Simulation summary

* H1 La1 (P4$_2$/mmc): r2SCAN+rVV10 net moment 0.00 μB per atom
* Tl2HgI4 (I-42m): r2SCAN+rVV10 density 6.95 g/cm³, energy above competing phases 15 meV/atom, cohesive energy 2.17 eV/atom
* Ge1 O8 Th1 Zr2 (I$\bar{4}$2m): r2SCAN meta-GGA computed Kane energy of the transition across the least direct gap 0.06 eV
* Cs2ZnF4 (Pnma): r2SCAN meta-GGA (remark: without LO-TO splitting) top optical phonon 497 cm⁻¹
* Cl2 K4 S3 (Pmc2$_1$): r2SCAN+rVV10 energy of formation -1.54 eV per atom
* C3 Re2 Sc2 (C2/m): r2SCAN meta-GGA spin polarisation of the current, negative for the minority spin 0.0 %, lowest plasma frequency of any direction 3.39 eV, highest plasma frequency of any direction 4.33 eV, mean product of resistivity and mean free path 15.9 10⁻¹⁶ Ω m², resistivity times mean free path, along the best axis 13.2 10⁻¹⁶ Ω m², resistivity times mean free path, along the worst axis 21.9 10⁻¹⁶ Ω m²
* Pt1 S1 (P4$_2$/mmc): r2SCAN meta-GGA density 10.10 g/cm³, energy above competing phases -124 meV/atom, cohesive energy 4.86 eV/atom [measured: density = 10.25 g/cm³ (tetragonal, 298 K), cohesive energy = 921 kJ/mol (heats of formation)]
* B2 Tc1 Ti2 (P4/mbm): r2SCAN with the coupling to phonons Sommerfeld coefficient γ in r2SCAN 3.05 mJ/(mol K²)
* Bi1 O8 V2 Y1 (I$\bar{4}$): r2SCAN meta-GGA static permittivity 38.4
* S2 Se1 Zn3 (Imm2): r2SCAN, averaged at 300 K mean hole mass 0.62 mₑ
* RbSnBrF2 (P21/m): an independent-particle absorption spectrum (r2SCAN+rVV10, shifted to HSE06's gap) electronic permittivity by independent particles 3.38, spread of the onset of absorption between polarisations 0.71 eV, computed height of the onset of absorption above the band gap 0.02 eV
* PbUO2F6 (R-3): r2SCAN meta-GGA density 6.86 g/cm³, energy above competing phases 121 meV/atom, cohesive energy 4.67 eV/atom
* Au1 Ba1 H1 (P$\bar{6}$m2): HSE06 with spin-orbit coupling spin splitting at the conduction edge in HSE06 331 meV, band gap with spin-orbit coupling in HSE06 1.88 eV, spin splitting at the valence edge in HSE06 0.000 meV, Rashba coefficient of the valence edge in HSE06 0.00 eV Å, excess of the least direct gap over the band gap with spin-orbit coupling in HSE06 0.57 eV, valley splitting of the valence edge in HSE06 0.000 meV
* Al3 Cd1 Pd4 (Im$\bar{3}$m): DFT (PBEsol) energy of formation -0.74 eV per atom
* Ag2 O7 P2 Zn1 (P4$_2$/mnm): r2SCAN with independent particles and HSE06's gap electronic permittivity by independent particles 2.92, Abbe number 57.7, absorption coefficient at 589 nm 0.00 per μm
* P2 Pt1 Si2 (P2$_1$): r2SCAN meta-GGA energy of formation -0.47 eV per atom